{"compound": "rock-salt indium nitride", "space_group": "Fm-3m, No. 225", "system": "neutral H at an interstitial site, In-rich limit, 32-atom supercell", "method": "GGA-PBEsol", "formation energy [eV]": 0.98}
{"compound": "GeSb2S4", "space_group": "R3m", "system": "Cl substituting for S (site 2 of 4), 6.25% Cl", "method": "r²SCAN", "computed highest occupied to lowest unoccupied eigenvalue gap [eV]": 0.000}
{"compound": "CGePbSi", "space_group": "I212121, No. 24", "method": "PET-OMat-S (machine-learned potential)", "Voigt–Reuss–Hill shear modulus [GPa]": 37.53, "isotropic Young's modulus in the Voigt–Reuss–Hill (VRH) scheme [GPa]": 95.61, "highest zone-center phonon frequency of the computed cell [cm⁻¹]": 706.4, "mixing enthalpy with respect to P-4m2 PbSiGe2 and P-4m2 PbSiC2 [meV atom⁻¹]": 115.8, "Poisson's ratio from the Hill-averaged bulk and shear moduli": 0.274, "isotropic aggregate VP [km s⁻¹]": 4.227}
{"compound": "chalcopyrite copper indium diselenide(1 1 0) slab", "space_group": "I-42d, No. 122", "system": "6.2-Å-thick slab", "experimental value": "CuInSe2 (I-42d): electron affinity = 4.58 eV", "method": "GGA-PBE", "conduction band minimum below the vacuum level [eV]": 4.34}
{"compound": "LiFeF4", "space_group": "Cmmm", "method": "GGA-PBEsol", "remark": "not the ground state", "maximum spin magnetic moment on a single atom [Bohr magnetons]": 4.132}
{"compound": "intermetallic PdNiAl3", "space_group": "P3m1, No. 156", "system": "neutral Al-site vacancy (next to 6 Al, 3 Ni and 3 Pd), supercell size: 30 atoms", "method": "LDA", "average outward displacement of the defect's nearest neighbors [angstrom]": -0.032, "maximum host-atom displacement Δr_max [angstrom]": 0.131}
{"compound": "AlGaNP", "space_group": "R3m, No. 160", "system": "Se substitutional on P, 1-in-7 replacement", "method": "GGA-PBE", "remark": "doubtful: it includes the strain energy of another functional's geometry", "energy of substitution [eV]": -0.35}
{"compound": "Y2BiO2 (yttrium bismuth oxide)", "space_group": "I4/mmm, No. 139", "system": "F substitutional on O, -0.75% biaxial strain in the (001) plane (indexed on the ordered cell), 1 in 10", "method": "r²SCAN", "electronic density of states near the Fermi level (within about 0.4 eV) [states/eV per atom]": 0.112}
{"compound": "ullmannite-type PdSSb", "space_group": "P213, No. 198", "system": "Ge substitutional on Sb, 1-in-8 replacement", "method": "GGA-PBE", "energy of substitution [eV]": 0.08}
{"compound": "ordered In0.25Ga0.75Te0.25Se0.75", "space_group": "P3m1, No. 156", "method": "PBE0", "computed maximum bandgap in the neighbourhood of the Fermi energy [eV]": 1.849, "computed highest occupied to lowest unoccupied eigenvalue gap [eV]": 1.849}
{"compound": "Cd2Zn2Te3Se", "space_group": "R3m", "method": "HSE", "remark": "doubtful: it includes the strain energy of another functional's geometry", "mixing enthalpy with respect to R3m CdZnTe2 and R3m CdZnSe2 [meV atom⁻¹]": 31.77}
{"compound": "ordered YSc0.5In0.5N2", "space_group": "I4/mmm, No. 139", "system": "neutral In-site vacancy, supercell size: 32 atoms", "method": "LDA", "remark": "doubtful", "total magnetic moment per cell [Bohr magnetons]": 0.000, "maximum spin magnetic moment on a single atom [Bohr magnetons]": 0.000}
{"compound": "Ta2O5 (tantalum pentoxide)", "system": "thin film exposing the (010) face, ≈13 Å thick, O → Se substitution at the outermost O sites", "method": "r²SCAN", "computed band gap [eV]": 0.00}
{"compound": "intermetallic Ta2NbRu3", "space_group": "P4/mmm, No. 123", "method": "GGA-PBEsol", "electronic density of states near the Fermi level (within about 0.2 eV) [states/eV per atom]": 0.757, "Voigt–Reuss–Hill shear modulus [GPa]": 80.77, "isotropic Young's modulus in the Voigt–Reuss–Hill (VRH) scheme [GPa]": 218.6, "elastic tensor component C11 [GPa]": 383.7, "elastic tensor component C12 [GPa]": 154.3, "elastic tensor component C13 [GPa]": 202.1}
{"compound": "TiAu2", "system": "(001) film, about 13 Å thick, with Pd for the outermost Au", "method": "GGA-PBEsol", "work function φ [eV]": 4.95}
{"compound": "BiCl16Nb2Sb", "space_group": "C2, No. 5", "method": "MACE-MPA-0+D3(BJ) (machine-learned potential)", "E_f [eV atom⁻¹]": -1.30}
{"compound": "intermetallic Fe3PtNi2(1 0 0) slab", "space_group": "Cmmm, No. 65", "system": "7.3-Å-thick slab", "method": "LDA", "net magnetic moment μ [μB per atom]": 1.68}
{"compound": "IrMoO5 (iridium molybdenum oxide)", "space_group": "Amm2, No. 38", "system": "(1 1 0) slab, 4.1-Å-thick slab", "method": "GGA-PBE", "work function φ [eV]": 6.35}
{"compound": "anatase-type zirconia(1 1 0) slab", "system": "8.5-Å-thick slab", "experimental value": "ZrO2 (phase not stated): electron affinity = 2.5 eV", "method": "GGA-PBE", "conduction band minimum below the vacuum level [eV]": 2.68}
{"compound": "BiS3Sb", "space_group": "C2/m, No. 12", "system": "two-dimensional crystal, 1 monolayer", "method": "PBE+D3(BJ)", "valence band maximum below the vacuum level [eV]": 6.15}
{"compound": "ordered Mg0.75Zn0.25O", "space_group": "Pmm2, No. 25", "system": "neutral O-site vacancy (site 2 of 4), biaxial ε∥ = +0.75% in (010) ({0001} in hexagonal indices), 32 atoms/cell", "method": "GGA-PBEsol", "average outward displacement of the defect's nearest neighbors [angstrom]": -0.045, "maximum host-atom displacement Δr_max [angstrom]": 0.249}
{"compound": "GaAl2AsSb2", "space_group": "P1", "system": "neutral Al interstitial, 24-atom cell, from the pure elements", "method": "GGA-PBE", "remark": "doubtful", "formation energy [eV]": 1.64}
{"compound": "GaAlO3 (gallium aluminum oxide)", "space_group": "R3m, No. 160", "method": "GGA-PBEsol", "E_f [eV atom⁻¹]": -2.51}
{"compound": "TaNbWSe4S2", "space_group": "Cm", "system": "sheet, 2 layers", "method": "PBE+D3(BJ)", "remark": "doubtful: the gap is so narrow that the bands may be crossed or inverted", "computed band gap [eV]": 0.13}